{"compound": "Mn-Hg compound Mn₂Hg₅", "space_group": "P4/mbm", "lab value": "ordered moment 4.5 μB (tetragonal, for Mn, 4.2 K)", "method": "r2SCAN", "DOS within ~0.4 eV of EF [states/eV per atom]": 0.462, "spin polarization near the Fermi level [%]": -30.29, "highest spin magnetic moment among all atomic sites [μ_B]": 4.279}
{"compound": "Ti4Ru", "space_group": "R-3m", "system": "(10-10) surface, 5.1 Å film", "method": "HSE03", "calculated electronic band gap [eV]": 0.00}
{"compound": "Rh2Pt7", "space_group": "P-31m", "system": "(10-10) surface, 12.4 Å film", "method": "PBEsol", "surface energy [J/m²]": 2.44}
{"compound": "Hf2Ti2VN5", "space_group": "R-3m", "system": "neutral V vacancy, 40-atom cell, from the pure elements", "method": "HSE06", "remark": "doubtful: it includes the strain energy of another functional's geometry", "defect formation enthalpy ΔHf [eV]": 1.44}
{"compound": "In2AlAsSb2", "space_group": "I-4m2", "system": "(100) surface, 4.4 Å film", "method": "MS-B86bl", "VBM depth below vacuum [eV]": 4.82}
{"compound": "Sc-Pt-Pd compound Sc₅PtPd₂", "space_group": "Fmmm", "system": "neutral Sc antisite on the Pt site, 32-atom cell, from the pure elements", "method": "SevenNet-l3i5 (machine-learned potential)", "defect formation enthalpy ΔHf [eV]": 3.24}
{"compound": "Sn4AsTe7", "space_group": "P-3m1", "system": "P substituting for Te (site 4 of 4), 1 in 21", "method": "HSE06", "remark": "doubtful: it includes the strain energy of another functional's geometry", "substitutional energy [eV]": 0.77}
{"compound": "ordered Sr₁.₅Ca₀.₅Zn", "space_group": "P4mm", "system": "(110) surface plane, 5.4 Å film", "method": "LDA", "remark": "doubtful: it includes the strain energy of another functional's geometry", "surface energy [J/m²]": 0.76}
{"compound": "La2AgF8", "space_group": "C2/m", "system": "(010) surface, 11.3 Å film", "method": "WC", "DOS within ~0.2 eV of EF [states/eV per atom]": 0.430}
{"compound": "BaAg2Al", "system": "(11-20) film, about 11 Å thick (on the ordered crystal's own axes)", "method": "BEEF-vdW", "calculated electronic band gap [eV]": 0.00}
{"compound": "Mg2PtSn", "space_group": "P63/mmc", "system": "(0001) surface, 16.9 Å film", "method": "PET-MAD-S 1.6 (machine-learned potential)", "surface energy [J/m²]": 1.08}
{"compound": "ordered Cs₀.₇₅Rb₀.₂₅CO", "space_group": "Amm2", "method": "r2SCAN", "remark": "doubtful: the cell and its end members may not have kept one structure", "excess enthalpy over a mechanical mixture of I4/mmm CsCO and I4/mmm RbCO [meV per atom]": 6.923}